Simulation summary

Task: estimate the HSE06 hybrid DFT result for Rb2Li2RhO4 (C2/m).
Answer: largest spin moment on one atom 0.622 μB

Task: estimate the SCAN+rVV10 result for Li14Mn2O9 (P-3) (+1% equibiaxial strain in (0001)).
Answer: largest spin moment on one atom 4.293 μB